1. Mn5CoIn6 (space group Immm): PBEsol+DMFT largest lasting moment of a d shell in the paramagnet 3.072 μB, largest instantaneous moment of a d shell 3.325 μB
2. Al<sub>5</sub>CoRu<sub>5</sub>Ti (space group I-4m2): PET-OMat-S (machine-learned potential) elastic constant C44 105.5 GPa, Poisson's ratio (Hill average) 0.283, longitudinal speed of sound in a polycrystal 6.496 km/s, transverse speed of sound in a polycrystal 3.575 km/s, elastic Debye temperature 498.5 K
3. CaInVF6 (space group P312), +2% uniaxial strain along [0001], other dimensions held: TASK net magnetic moment 0.22 μB/atom
4. B<sub>4</sub>VW (space group Pmmm), uniaxial strain ε = +2% along [100]: PET-MAD-S 1.6 (machine-learned potential) volume 8.3 Å³/atom
5. LaAlH6 (space group R-3m): DFT-r2SCAN formation energy -0.32 eV/atom
6. Zr2PtPd3Si4 (space group P-4m2): PET-OMat-S (machine-learned potential) lowest optical phonon at the zone centre (negative if imaginary) 57.24 cm⁻¹
7. Pb2Si2CGe3 (space group Cmm2): r2SCAN+rVV10 density of states within about 0.2 eV of the Fermi level 0.345 states/eV per atom
8. Tl2MnF5 (space group P4/mmm): LDA+U largest spin moment on one atom 3.731 μB